Simulation summary

α-Al2O3 [R-3c], Cl on O's site next to a vacancy of O, charge 0, spin 1/2, about C1 symmetry, nucleus: O with 4 Al at 1.82 to 2.01 Å, 2.62 Å from the atom with the most spin | r2SCAN on HSE06 geometries | ¹⁷O quadrupole coupling constant: 2.09 MHz | site spin magnetisation (Voronoi-cell integration): 0.058 electrons
α-quartz SiO2 [P3221], Al on Si's site next to N on O's site, charge 0, spin 1, about C1 symmetry, nucleus: O with 2 Si at 1.59 to 1.62 Å, 2.61 Å from the atom with the most spin | r2SCAN on HSE06 geometries | ¹⁷O quadrupole coupling constant: -4.80 MHz | site spin magnetisation (Voronoi-cell integration): 0.040 electrons
monoclinic HfO2, Fe_{i} center, charge 0, spin 1, about C1 symmetry, nucleus: O with 4 Hf at 2.16 to 2.32 Å and 1 Fe at 2.41 Å, 2.41 Å from the atom with the most spin | r2SCAN on HSE06 geometries (remark: the sign means little, as η is near 1) | ¹⁷O quadrupole coupling constant: 0.69 MHz